First-principles data

Calculations on HfTiCu in P4/nmm with DFT (PBEsol) yield an elastic constant C33 of 180.3 GPa, an elastic constant C44 of 76.88 GPa, a Drude plasma energy (mean over directions) of 3.391 eV, a Drude plasma energy (in the basal plane) of 3.594 eV, a resistivity times mean free path, ρλ (mean over directions) of 16.66 10⁻¹⁶ Ω m² and a resistivity times mean free path, ρλ (in the basal plane) of 14.87 10⁻¹⁶ Ω m².

With DFT-LDA, we obtain for Cs₂KRbCa₄Sb₄ in I4mm an energy of formation of -0.9 eV/atom.